DFT results

At the r2SCAN with half a core hole level, an O atom (neighbours Ga at 1.82 Å (which has 4 O), Ga at 1.87 Å (4 O), In at 2.27 Å (6 O); 2.66 Å from the defect) at an O vacancy (charge +2; the missing O was bonded to 2 Ga and 1 Zn; nearest metals Ga at 2.5 Å, Zn at 2.7 Å, Ga at 2.7 Å, Ga at 2.9 Å and Ga at 3.1 Å) in amorphous In-Ga-Zn oxide (In:Ga:Zn = 1:2:1) (remark: such values missed their lab check; a learned potential made the glass) shows a shift of the onset of the O K-edge absorption (relative to the same atom without the defect) of -0.31 eV and a shift of the centroid of the O K-edge absorption (relative to the same atom without the defect) of -0.26 eV.
At the LAK with a full core hole on r2SCAN geometries level, an O atom (neighbours Ga at 1.80 Å (which has 4 O), Ga at 1.84 Å (4 O), Ga at 2.10 Å (5 O); 2.5 Å from the defect) at an O vacancy (charge 0; the missing O was bonded to 4 Ga; nearest metals Ga at 1.2 Å, Ga at 1.7 Å, Ga at 2.2 Å, Ga at 2.5 Å and Ga at 3.5 Å) in amorphous Ga2O3 (remark: such values missed their lab check; a learned potential made the glass) shows a shift of the onset of the O K-edge absorption (relative to the same atom without the defect) of -0.02 eV and a shift of the centroid of the O K-edge absorption (relative to the same atom without the defect) of -0.24 eV.
According to LAK with a full core hole on r2SCAN geometries, an O atom (neighbours Ga at 1.92 Å (which has 3 O), In at 2.15 Å (5 O), In at 2.23 Å (6 O), In at 2.39 Å (6 O); 3.2 Å from the defect) at an O vacancy (charge 0; the missing O was bonded to 1 In, 1 Ga and 1 Zn; nearest metals Ga at 1.5 Å, In at 1.9 Å, Zn at 2.5 Å, Ga at 3.4 Å and Zn at 3.5 Å) in amorphous 2:1:1 indium-gallium-zinc oxide (remark: such values missed their lab check; a learned potential made the glass) has a shift of the onset of the O K-edge absorption (relative to the same atom without the defect) of -0.17 eV and a shift of the centroid of the O K-edge absorption (relative to the same atom without the defect) of 0.04 eV.
At the r2SCAN with half a core hole level, an O atom (neighbours Ga at 1.91 Å (which has 5 O), In at 2.07 Å (5 O), In at 2.12 Å (5 O); 2.42 Å from the defect) at an O vacancy (charge +2; the missing O was bonded to 3 In and 1 Zn; nearest metals In at 2.2 Å, In at 2.3 Å, In at 2.6 Å, Zn at 2.7 Å and Ga at 3.1 Å) in a-InGaZnO4 cooled at a rate of 3 × 10¹² K/s (remark: such values missed their lab check; a learned potential made the glass) shows a shift of the onset of the O K-edge absorption (relative to the same atom without the defect) of -0.24 eV and a shift of the centroid of the O K-edge absorption (relative to the same atom without the defect) of -0.30 eV.
At the r2SCAN with half a core hole level, an O atom (of a hydroxyl; neighbours Zn at 2.13 Å (which has 4 O), In at 2.24 Å (6 O), In at 2.40 Å (5 O); H at 0.990 Å; 0.99 Å from the defect) at interstitial H (charge +1; as a hydroxyl; nearest metals Zn at 2.2 Å, In at 2.6 Å, In at 2.7 Å, In at 2.7 Å and In at 2.9 Å) in amorphous In-Zn-O with In:Zn = 1:1 (remark: such values missed their lab check; a learned potential made the glass) shows a shift of the onset of the O K-edge absorption (relative to the same atom without the defect) of 1.83 eV and a shift of the centroid of the O K-edge absorption (relative to the same atom without the defect) of 1.14 eV.
According to r2SCAN with a full core hole, an O atom (of a hydroxyl; neighbours In at 2.25 Å (which has 6 O), In at 2.25 Å (6 O), In at 2.63 Å (6 O); H at 0.972 Å; 0.97 Å from the defect) at interstitial H (charge +1; as a hydroxyl; nearest metals Ga at 2.5 Å, In at 2.5 Å, In at 2.6 Å, In at 2.6 Å and In at 3.1 Å) in amorphous In-Ga-O with In:Ga = 3:1 (remark: such values missed their lab check; a learned potential made the glass) has a shift of the onset of the O K-edge absorption (relative to the same atom without the defect) of 2.18 eV and a shift of the centroid of the O K-edge absorption (relative to the same atom without the defect) of 1.07 eV.
At the LAK with a full core hole on r2SCAN geometries level, an O atom (of a hydroxyl; neighbours Zn at 1.91 Å (which has 4 O), Ga at 2.03 Å (5 O); H at 0.974 Å; 0.97 Å from the defect) at interstitial H (charge +1; as a hydroxyl; nearest metals Zn at 2.4 Å, Zn at 2.5 Å, Ga at 2.6 Å, Zn at 2.7 Å and Ga at 3.0 Å) in amorphous Ga-Zn oxide (Ga:Zn = 2:1) (remark: such values missed their lab check; a learned potential made the glass; includes a lasting rearrangement of the glass) shows a shift of the onset of the O K-edge absorption (relative to the same atom without the defect) of 1.36 eV and a shift of the centroid of the O K-edge absorption (relative to the same atom without the defect) of 0.58 eV.
At the r2SCAN with half a core hole level, an O atom (of a hydroxyl; neighbours Zn at 2.02 Å (which has 4 O), In at 2.15 Å (6 O), In at 2.26 Å (6 O); H at 1.003 Å; 1.0 Å from the defect) at interstitial H (charge +1; as a hydroxyl; nearest metals Zn at 2.2 Å, Zn at 2.5 Å, In at 2.6 Å, In at 2.6 Å and In at 2.8 Å) in amorphous In-Zn-O with In:Zn = 1:2 (remark: such values missed their lab check; a learned potential made the glass) shows a shift of the onset of the O K-edge absorption (relative to the same atom without the defect) of 2.17 eV and a shift of the centroid of the O K-edge absorption (relative to the same atom without the defect) of 1.45 eV.
At the r2SCAN with half a core hole level, an O atom (of a hydroxyl; neighbours Zn at 2.06 Å (which has 4 O), In at 2.08 Å (5 O), Zn at 2.14 Å (5 O); H at 1.037 Å; 1.04 Å from the defect) at interstitial H (charge +1; as a hydroxyl; nearest metals In at 2.4 Å, Zn at 2.4 Å, Zn at 2.5 Å, Zn at 2.6 Å and Zn at 2.7 Å) in amorphous 2:1:3 indium-gallium-zinc oxide (remark: such values missed their lab check; a learned potential made the glass) shows a shift of the onset of the O K-edge absorption (relative to the same atom without the defect) of 1.17 eV and a shift of the centroid of the O K-edge absorption (relative to the same atom without the defect) of 1.54 eV.
According to r2SCAN with a full core hole, a hydroxyl's O at interstitial H (charge +1) in amorphous In-Ga-Zn oxide (In:Ga:Zn = 3:1:2) (remark: such values missed their lab check; a learned potential made the glass; some sites aren't minima in HSE06; some sites include a lasting rearrangement of the glass) has a shift of the onset of the O K-edge absorption (relative to the same atom without the defect, mean over the 3 sites where it's bonded to 2 In) of 1.86 eV, a shift of the onset of the O K-edge absorption (relative to the same atom without the defect, mean over the 9 sites where it's bonded to 2 In and 1 Zn) of 1.93 eV, a shift of the onset of the O K-edge absorption (relative to the same atom without the defect, mean over the 6 sites where it's bonded to 3 In) of 2.00 eV, a shift of the centroid of the O K-edge absorption (relative to the same atom without the defect, mean over 29 sites) of 0.95 eV, a shift of the centroid of the O K-edge absorption (relative to the same atom without the defect, lowest of 29 sites) of 0.60 eV and a shift of the centroid of the O K-edge absorption (relative to the same atom without the defect, highest of 29 sites) of 1.50 eV.
According to LAK with a full core hole on r2SCAN geometries, an O atom (neighbours Ga at 1.85 Å (which has 4 O), Ga at 1.91 Å (4 O), Ga at 1.96 Å (4 O); 2.23 Å from the defect) at an O vacancy (charge +2; the missing O was bonded to 3 Ga; nearest metals Ga at 1.8 Å, Ga at 2.3 Å, Ga at 2.4 Å, Ga at 2.5 Å and In at 3.5 Å) in amorphous In-Ga oxide (In:Ga = 1:5) (remark: such values missed their lab check; a learned potential made the glass) has a shift of the onset of the O K-edge absorption (relative to the same atom without the defect) of 0.23 eV and a shift of the centroid of the O K-edge absorption (relative to the same atom without the defect) of -0.17 eV.
According to r2SCAN with a full core hole, an O atom (of a hydroxyl; neighbours Ga at 1.93 Å (which has 4 O), Zn at 2.06 Å (4 O), In at 2.31 Å (6 O); H at 0.982 Å; 0.98 Å from the defect) at interstitial H (charge +1; as a hydroxyl; nearest metals Ga at 2.4 Å, Zn at 2.5 Å, Ga at 2.7 Å, Zn at 2.8 Å and In at 2.9 Å) in amorphous 1:1:2 indium-gallium-zinc oxide (remark: such values missed their lab check; a learned potential made the glass) has a shift of the onset of the O K-edge absorption (relative to the same atom without the defect) of 2.23 eV and a shift of the centroid of the O K-edge absorption (relative to the same atom without the defect) of 0.93 eV.
According to r2SCAN with half a core hole, an O atom (of a hydroxyl; neighbours Ga at 1.87 Å (which has 4 O), In at 2.25 Å (6 O); H at 0.971 Å; 0.97 Å from the defect) at interstitial H (charge +1; as a hydroxyl; nearest metals Ga at 2.3 Å, In at 2.8 Å, Ga at 3.0 Å, Zn at 3.1 Å and Ga at 3.2 Å) in amorphous 1:4:1 indium-gallium-zinc oxide (remark: such values missed their lab check; a learned potential made the glass; includes a lasting rearrangement of the glass) has a shift of the onset of the O K-edge absorption (relative to the same atom without the defect) of 2.40 eV and a shift of the centroid of the O K-edge absorption (relative to the same atom without the defect) of 0.83 eV.
According to LAK with a full core hole on r2SCAN geometries, an O atom (neighbours Ga at 1.88 Å (which has 4 O), In at 2.05 Å (5 O), In at 2.36 Å (7 O), In at 2.44 Å (6 O); 2.31 Å from the defect) at an O vacancy (charge +2; the missing O was bonded to 3 In and 1 Ga; nearest metals In at 2.4 Å, In at 2.4 Å, In at 2.5 Å, Ga at 2.6 Å and Ga at 2.6 Å) in amorphous In-Ga-Zn oxide (In:Ga:Zn = 2:3:1) (remark: such values missed their lab check; a learned potential made the glass; includes a lasting rearrangement of the glass) has a shift of the onset of the O K-edge absorption (relative to the same atom without the defect) of -0.18 eV and a shift of the centroid of the O K-edge absorption (relative to the same atom without the defect) of 0.07 eV.
At the r2SCAN with a full core hole level, an O atom (neighbours Ga at 1.87 Å (which has 4 O), Zn at 2.13 Å (5 O), Ga at 2.19 Å (5 O), In at 2.26 Å (6 O); 2.6 Å from the defect) at an O vacancy (charge +2; the missing O was bonded to 1 In and 2 Ga; nearest metals In at 2.2 Å, Ga at 2.4 Å, Ga at 2.8 Å, Ga at 2.9 Å and Zn at 3.0 Å) in amorphous In-Ga-Zn oxide (In:Ga:Zn = 1:3:2) (remark: such values missed their lab check; a learned potential made the glass) shows a shift of the onset of the O K-edge absorption (relative to the same atom without the defect) of 0.10 eV and a shift of the centroid of the O K-edge absorption (relative to the same atom without the defect) of -0.25 eV.
At the r2SCAN with half a core hole level, a hydroxyl's O at interstitial H (charge +1) in amorphous Ga-Zn oxide (Ga:Zn = 1:5) (remark: such values missed their lab check; a learned potential made the glass; some sites include a lasting rearrangement of the glass) shows a shift of the onset of the O K-edge absorption (relative to the same atom without the defect, mean over 28 sites) of 2.01 eV, a shift of the onset of the O K-edge absorption (relative to the same atom without the defect, lowest of 28 sites) of 1.17 eV, a shift of the onset of the O K-edge absorption (relative to the same atom without the defect, highest of 28 sites) of 2.57 eV, a scatter (1σ) of the shift of the onset of the O K-edge absorption (over 28 sites) of 0.30 eV, a shift of the onset of the O K-edge absorption (relative to the same atom without the defect, mean over the 5 sites where it's bonded to 1 Ga and 2 Zn) of 1.91 eV and a shift of the onset of the O K-edge absorption (relative to the same atom without the defect, mean over the 19 sites where it's bonded to 3 Zn) of 2.06 eV.